Computed values

Calculations on the neutral Cu interstitial in ordered In0.125Al0.875P0.625As0.375 (Cm) (32-atom cell, from the pure elements) with HSE (remark: doubtful: it includes the strain energy of another functional's geometry) yield a defect formation energy of 2.1 eV.
Calculations on a neutral vacant Mo site (site 4 of 7) in Mo13 Ta2 (P-1) (30-atom cell, Mo-rich) with GGA-PBEsol yield a defect formation energy of 3.5 eV.
With r²SCAN, we obtain for a neutral Zr vacancy (14-fold site) in Zr4O (Pm-3m) (40-atom cell, O-rich) a defect formation energy of 1.0 eV.
Calculations on a neutral vacant N site (site 1 of 3) in Hf1 N6 Zr5 (P-6m2) (48-atom cell, from the pure elements) with PET-MAD-S 1.6 (machine-learned potential) yield a defect formation energy of 3.7 eV.
With r²SCAN+rVV10, we obtain for a neutral vacant Ga site (site 1 of 4) in ordered In0.5Ga0.5Se0.125Te0.875 (Pm) (32-atom cell, from the pure elements) (remark: doubtful: it includes the strain energy of another functional's geometry) a defect formation energy of 1.8 eV.
With DFT-LDA, we obtain for a neutral Sn vacancy (13-fold site) in AgSn5 (Fmmm) (24-atom cell, Ag-rich) (remark: doubtful: it includes the strain energy of another functional's geometry) a defect formation energy of 0.9 eV.
Calculations on a neutral vacant Zn site in Zn3 Zr1 (P6_3/mmc) (24-atom cell, Zn-rich) with r²SCAN yield a defect formation energy of 1.6 eV.
With AM05, we obtain for a neutral vacant Li site (site 2 of 2) in Ge1 Li2 Mg1 Te4 (I-4) (32-atom cell, from the pure elements) (remark: doubtful: it includes the strain energy of another functional's geometry) a defect formation energy of 2.4 eV.
With r²SCAN, we obtain for a neutral Ni vacancy (site 3 of 3) in WNi7 (P-6m2) (24-atom cell, W-rich) a defect formation energy of 1.8 eV.
With DFT-LDA, we obtain for the neutral H interstitial in carbon (Fd-3m) (54-atom cell, from the pure elements) (remark: doubtful: it includes the strain energy of another functional's geometry) a defect formation energy of 4.7 eV.
With r²SCAN, we obtain for a neutral vacant Nb site (next to 12 Fe, 1 Nb and 3 Y) in Fe8 Nb3 Y1 (P3m1) (36-atom cell, from the pure elements) a defect formation energy of 2.0 eV.
Calculations on a neutral vacant Ti site in Nb4 Rh1 Ti4 (I4/mmm) (27-atom cell, from the pure elements) with PET-OMat-S (machine-learned potential) yield a defect formation energy of 2.5 eV.